DFT results

We ran GFN1-xTB (tight binding) on NbS2 (space group R-3m, rhombohedral) and found that its C44 is -24.29 GPa. We ran MACE-MPA-0 (machine-learned potential) on Ru9Pt (space group P-6m2, hexagonal) and found that its C44 is 155.3 GPa, its polycrystalline Poisson's ratio ν (Hill average) is 0.262, its longitudinal sound velocity v_l (polycrystalline) is 6.699 km s⁻¹, its shear sound speed (polycrystalline) is 3.803 km s⁻¹ and its Debye temperature Θ_D from the average sound velocity is 522.0 K. When Sc2Cu2Sn (space group P4/mbm, tetragonal) is calculated with PET-MAD-S 1.6 (machine-learned potential), the C44 is 57.24 GPa, the polycrystalline Poisson's ratio ν (Hill average) is 0.306, the longitudinal sound velocity v_l (polycrystalline) is 4.563 km s⁻¹, the shear sound speed (polycrystalline) is 2.411 km s⁻¹ and the Debye temperature Θ_D from the average sound velocity is 306.6 K. We ran MACE-MPA-0 (machine-learned potential) on Sc2CoPb (space group P4/mmm, tetragonal) and found that its C44 is 24.10 GPa, its polycrystalline Poisson's ratio ν (Hill average) is 0.317, its longitudinal sound velocity v_l (polycrystalline) is 3.921 km s⁻¹, its shear sound speed (polycrystalline) is 2.030 km s⁻¹ and its Debye temperature Θ_D from the average sound velocity is 250.1 K. When MgCd3Te4 (space group P-43m, cubic) is calculated with GGA-PBEsol, the C44 is 18.51 GPa, the polycrystalline Poisson's ratio ν (Hill average) is 0.350, the longitudinal sound velocity v_l (polycrystalline) is 3.285 km s⁻¹, the shear sound speed (polycrystalline) is 1.576 km s⁻¹ and the Debye temperature Θ_D from the average sound velocity is 162.8 K. We ran HSE on Cu2TeSe6 (space group P-31m) and found that its C44 is 16.48 GPa, its polycrystalline Poisson's ratio ν (Hill average) is 0.395, its longitudinal sound velocity v_l (polycrystalline) is 3.884 km s⁻¹, its shear sound speed (polycrystalline) is 1.619 km s⁻¹ and its Debye temperature Θ_D from the average sound velocity is 199.6 K. When ZrCrIr6 (space group P4/mmm, tetragonal) is calculated with MACE-MPA-0 (machine-learned potential), the C44 is 220.1 GPa, the polycrystalline Poisson's ratio ν (Hill average) is 0.254, the longitudinal sound velocity v_l (polycrystalline) is 5.425 km s⁻¹, the shear sound speed (polycrystalline) is 3.115 km s⁻¹ and the Debye temperature Θ_D from the average sound velocity is 417.3 K. We ran PET-OMAD-S (machine-learned potential) on InPbSb (space group R3m, rhombohedral) and found that its C44 is 23.51 GPa, its polycrystalline Poisson's ratio ν (Hill average) is 0.330, its longitudinal sound velocity v_l (polycrystalline) is 2.593 km s⁻¹, its shear sound speed (polycrystalline) is 1.306 km s⁻¹ and its Debye temperature Θ_D from the average sound velocity is 139.5 K. We ran SevenNet-0 (machine-learned potential) on Fe2PdB2 (space group P4/mbm) (remark: doubtful: it relaxed to a cell whose proportions differ from the given one's by over 8%) and found that its C44 is 76.54 GPa, its polycrystalline Poisson's ratio ν (Hill average) is 0.395, its longitudinal sound velocity v_l (polycrystalline) is 5.594 km s⁻¹, its shear sound speed (polycrystalline) is 2.332 km s⁻¹ and its Debye temperature Θ_D from the average sound velocity is 365.6 K. We ran MACE-MPA-0 (machine-learned potential) on Li2Ta2SeTe3 (space group P3m1, trigonal) and found that its C44 is 34.02 GPa, its polycrystalline Poisson's ratio ν (Hill average) is 0.239, its longitudinal sound velocity v_l (polycrystalline) is 3.573 km s⁻¹, its shear sound speed (polycrystalline) is 2.093 km s⁻¹ and its Debye temperature Θ_D from the average sound velocity is 248.6 K. When LaAsO4 (space group I4_1/amd, tetragonal) (on the lattice of LaVO4) is calculated with MACE-MPA-0 (machine-learned potential), the C44 is 38.98 GPa, the polycrystalline Poisson's ratio ν (Hill average) is 0.343, the longitudinal sound velocity v_l (polycrystalline) is 5.511 km s⁻¹, the shear sound speed (polycrystalline) is 2.693 km s⁻¹ and the Debye temperature Θ_D from the average sound velocity is 360.4 K. When Ca2CrO3Cl (space group P4/nmm, tetragonal) is calculated with PET-OMat-S+D3(BJ) (machine-learned potential), the C44 is 36.19 GPa and the polycrystalline Poisson's ratio ν (Hill average) is 0.260. We ran PET-OMAD-S (machine-learned potential) on SrNbSb2 (space group R-3m, rhombohedral) and found that its C44 is 52.41 GPa, its polycrystalline Poisson's ratio ν (Hill average) is 0.322, its longitudinal sound velocity v_l (polycrystalline) is 3.909 km s⁻¹, its shear sound speed (polycrystalline) is 2.002 km s⁻¹ and its Debye temperature Θ_D from the average sound velocity is 222.7 K. When Li3ErBi2 (space group P-3m1) is calculated with SevenNet-0 (machine-learned potential), the C44 is 16.73 GPa, the polycrystalline Poisson's ratio ν (Hill average) is 0.329, the longitudinal sound velocity v_l (polycrystalline) is 2.960 km s⁻¹, the shear sound speed (polycrystalline) is 1.495 km s⁻¹ and the Debye temperature Θ_D from the average sound velocity is 176.3 K. When KUF6 (space group R-3, rhombohedral) is calculated with GGA-PBEsol, the C44 is 4.36 GPa, the largest atomic spin magnetic moment is 1.068 Bohr magnetons, the polycrystalline Poisson's ratio ν (Hill average) is 0.279, the longitudinal sound velocity v_l (polycrystalline) is 2.163 km s⁻¹, the shear sound speed (polycrystalline) is 1.198 km s⁻¹ and the Debye temperature Θ_D from the average sound velocity is 156.4 K. When Ag3TeS3F (space group R3m, rhombohedral) is calculated with GGA-PBEsol, the C44 is 3.64 GPa, the polycrystalline Poisson's ratio ν (Hill average) is 0.435, the longitudinal sound velocity v_l (polycrystalline) is 3.083 km s⁻¹, the shear sound speed (polycrystalline) is 1.048 km s⁻¹, the Debye temperature Θ_D from the average sound velocity is 125.2 K and the harmonic average of the effective mass of holes over crystal directions is 0.659 mₑ.